Simulation summary

Within GGA-PBEsol, triclinic Cu₂MgP₂O₈ (P1) is found to have a largest spin moment on one atom of 0.599 μB.

The Re_Y defect in fergusonite yttrium orthoniobate (C2/c) (sublattice concentration 1/8) was studied in r²SCAN, where its net spin moment of the cell equals 2 μB.

monoclinic ordered Hg₀.₁₂₅Zn₀.₈₇₅S₀.₈₇₅Te₀.₁₂₅ (Pm) was studied in r²SCAN, where its lattice constant a equals 6.806 Å, its lattice constant b equals 3.911 Å and its lattice constant c equals 12.85 Å.

A two-dimensional (2D) nanosheet of orthorhombic ZnSn₂O₃ (Pmn2₁) (1-layer slab) was studied in HSE12, where its calculated band gap equals 3.26 eV.

The Br_S defect (3-fold site) in monoclinic NaH₂S₂O₄ (C2) (sublattice concentration 1/8) was studied in DSH, where its calculated gap between filled and empty levels equals 4.619 eV, its net spin moment of the cell equals 1 μB and its largest spin moment on one atom equals 0.358 μB.

Within TPSSh, trigonal BiRhBaO₆ (P312) is found to have a calculated widest gap near the Fermi level of 1.129 eV and a largest spin moment on one atom of 1.055 μB.

Within r²SCAN, the V_Au× defect (next to 1 In and 8 Mg) in orthorhombic InAu₂Mg₃ (Pmc2₁) (24-atom cell, chemical potentials of the pure elements) is found to have a formation energy of 1.74 eV.

The V_C× defect (site 1 of 2) in orthorhombic Ge₂Si₃C₃ (Amm2) (periodic cell with 32 atoms) was studied in GGA-PBEsol, where its mean outward shift of the defect site's first shell of neighbours equals -0.213 Å and its largest shift of a host atom equals 1.508 Å.

A two-dimensional (2D) nanosheet of CrTiCl₆ was studied in HSEsol, where its largest spin moment on one atom equals 2.958 μB.

A two-dimensional (2D) nanosheet of trigonal ordered In₀.₅Ga₀.₅S₀.₅Se₀.₅ (P3m1) (1-layer slab) was studied in HSE06+D3, where its cleavage energy equals 0.19 J/m².

Within optB88-vdW, the Pt_Ag defect in elemental silver (dopant: Pt, 6.25%) is found to have a density of states within about 0.4 eV of the Fermi level of 0.276 states/eV per atom.

orthorhombic PtTe₅ (Cmmm) was studied in r²SCAN, where its formation energy equals -0.14 eV per atom.

Within GGA-PBEsol, tetragonal MgBa (P4/mmm) is found to have a volume of 39.2 Å³ per atom.

Within MACE-MPA-0 (machine-learned potential), cubic CoNbSi (F4̄3m) is found to have a longitudinal speed of sound in a polycrystal of 6.880 km/s, a transverse speed of sound in a polycrystal of 3.591 km/s and an elastic Debye temperature of 482.1 K.

The (112̄0) surface plane of rhombohedral ZnRhSr₂ (R3m) (4.3 Å thick) was studied in HSE12s, where its calculated band gap equals 0.00 eV.

Within SG4, ZrTaNbN (P4/nmm) is found to have a density of states within about 0.4 eV of the Fermi level of 0.672 states/eV per atom.